Calculated properties

[HSE06 on r2SCAN geometries] In-Zn-O in the amorphous phase (In:Zn at. ratio 1:2), Zn atom (bonded to 4 O; 3.62 Å from the defect) (the lower in coupling of 2 such) at interstitial H (charge -1; as H on metal; nearest metals Zn at 1.7 Å, Zn at 1.7 Å, Zn at 2.6 Å, Zn at 2.7 Å and Zn at 2.9 Å) (remark: such values missed their lab check; a learned potential made the glass; usually not the lowest form at this charge; includes a lasting rearrangement of the glass): quadrupole coupling C_Q of ⁶⁷Zn = -11.7 MHz
[HSE06 on r2SCAN geometries] Ga-Zn-O in the amorphous phase (Ga:Zn at. ratio 1:2), Zn atom (bonded to 4 O; 3.21 Å from the defect) at an O vacancy holding one H (charge +1; as H on metal; the missing O was bonded to 2 Ga and 1 Zn; nearest metals Zn at 1.9 Å, Ga at 2.0 Å, Ga at 2.4 Å, Zn at 3.2 Å and Ga at 3.3 Å) (remark: such values missed their lab check; a learned potential made the glass): quadrupole coupling C_Q of ⁶⁷Zn = 32.2 MHz
[HSE06 on r2SCAN geometries] Ga-Zn-O in the amorphous phase (Ga:Zn at. ratio 1:5), Zn atom (bonded to 4 O; 3.39 Å from the defect) at an O vacancy (charge 0; the missing O was bonded to 2 Ga and 1 Zn; nearest metals Ga at 1.5 Å, Ga at 1.5 Å, Zn at 2.1 Å, Zn at 3.0 Å and Zn at 3.4 Å) (remark: such values missed their lab check; a learned potential made the glass; the sign means little, as η is near 1): quadrupole coupling C_Q of ⁶⁷Zn = 18.3 MHz